According to r2SCAN meta-GGA, NaAlO₂ (P6₃/mmc, no. 194) has a net magnetic moment of 0.0 μB per atom. At the r2SCAN+rVV10 level, GaGe₂Te (P-3m1, no. 164) shows a density of 5.39 g/cm³, an energy above competing phases of 0 meV/atom and a cohesive energy of 3.62 eV/atom.